compound	space group	theory	result
monoclinic Sc2 Se6 Tl3 Y1	C2/m	r2SCAN+rVV10	6s orbital population per Tl atom (occupied states) 1.9; VBM-referenced center of mass of the occupied Tl 6s partial DOS -5.25 eV; 6p orbital population per Tl atom (occupied states) 1.0; 4d orbital population per Y atom (occupied states) 1.8; 3d orbital population per Sc atom (occupied states) 1.6; 4p orbital population per Se atom (occupied states) 4.7
GdAg2CrO4	P-3m1	r2SCAN+U	4d orbital population per Ag atom (occupied states) 9.7; VBM-referenced center of mass of the occupied Ag 4d partial DOS -2.98 eV; 5d orbital population per Gd atom (occupied states) 1.3; VBM-referenced center of mass of the occupied Gd 5d partial DOS -3.36 eV; 4f orbital population per Gd atom (occupied states) 7.1; VBM-referenced center of mass of the occupied Gd 4f partial DOS -2.52 eV
orthorhombic Ru5 Sc6 Sn1	Immm	r²SCAN	3d orbital population per Sc atom (occupied states) 1.8; Sc 3d-band center vs. EF (occupied states) -1.99 eV; 4d orbital population per Ru atom (occupied states) 7.5; Ru 4d-band center vs. EF (occupied states) -1.89 eV; 5s orbital population per Sn atom (occupied states) 1.3; Sn 5s-band center vs. EF (occupied states) -8.26 eV
triclinic Cs1 Ge1 S1 Se2 Tl1	P1̄	r2SCAN+rVV10	5p orbital population per Cs atom (occupied states) 6.0; VBM-referenced center of mass of the occupied Cs 5p partial DOS -7.85 eV; 6s orbital population per Tl atom (occupied states) 1.9; VBM-referenced center of mass of the occupied Tl 6s partial DOS -4.03 eV; 6p orbital population per Tl atom (occupied states) 1.0; 4s orbital population per Ge atom (occupied states) 1.2
hexagonal Bi2 Fe1 Ho6	P6̄2m	r2SCAN+rVV10	5d orbital population per Ho atom (occupied states) 2.1; Ho 5d-band center vs. EF (occupied states) -1.65 eV; 3d orbital population per Fe atom (occupied states) 6.7; Fe 3d-band center vs. EF (occupied states) -2.53 eV; 6s orbital population per Bi atom (occupied states) 1.6; Bi 6s-band center vs. EF (occupied states) -11.37 eV
cubic Al16 Ir7 Zr6	Fm3̄m	r²SCAN	4d orbital population per Zr atom (occupied states) 3.1; Zr 4d-band center vs. EF (occupied states) -1.82 eV; 5d orbital population per Ir atom (occupied states) 8.2; Ir 5d-band center vs. EF (occupied states) -3.31 eV; 3p orbital population per Al atom (occupied states) 2.2; Al 3p-band center vs. EF (occupied states) -3.85 eV
Li2Y2Ge3	Cmcm	r²SCAN	4d orbital population per Y atom (occupied states) 2.1; Y 4d-band center vs. EF (occupied states) -2.43 eV; 4s orbital population per Ge atom (occupied states) 1.4; Ge 4s-band center vs. EF (occupied states) -8.73 eV; 4p orbital population per Ge atom (occupied states) 3.2; Ge 4p-band center vs. EF (occupied states) -2.63 eV
monoclinic Bi6 Ir1 Ru1	C2/m	r2SCAN+rVV10	6p orbital population per Bi atom (occupied states) 3.1; Bi 6p-band center vs. EF (occupied states) -2.54 eV
orthorhombic Ag1 Ba1 In3	Cmcm	r²SCAN	5p orbital population per Ba atom (occupied states) 6.0; Ba 5p-band center vs. EF (occupied states) -13.86 eV; 4d orbital population per Ag atom (occupied states) 9.8; Ag 4d-band center vs. EF (occupied states) -5.05 eV; 5s orbital population per In atom (occupied states) 1.3; In 5s-band center vs. EF (occupied states) -5.33 eV
monoclinic Ba1 O8 P2 Ti1	C2/m	r²SCAN	5p orbital population per Ba atom (occupied states) 6.0; VBM-referenced center of mass of the occupied Ba 5p partial DOS -10.16 eV; 3d orbital population per Ti atom (occupied states) 1.9; VBM-referenced center of mass of the occupied Ti 3d partial DOS -3.89 eV; 3p orbital population per P atom (occupied states) 1.0; VBM-referenced center of mass of the occupied P 3p partial DOS -4.90 eV
LaAgIn2	Cmcm	r²SCAN	5s orbital population per In atom (occupied states) 1.1; In 5s-band center vs. EF (occupied states) -5.79 eV; 5p orbital population per In atom (occupied states) 2.2; In 5p-band center vs. EF (occupied states) -2.51 eV
rhombohedral La2 N1 Se1	R3m	r²SCAN	5d orbital population per La atom (occupied states) 1.6; La 5d-band center vs. EF (occupied states) -2.64 eV; 4f orbital population per La atom (occupied states) 0.2; La 4f-band center vs. EF (occupied states) -2.40 eV; 2p orbital population per N atom (occupied states) 4.0; N 2p-band center vs. EF (occupied states) -2.72 eV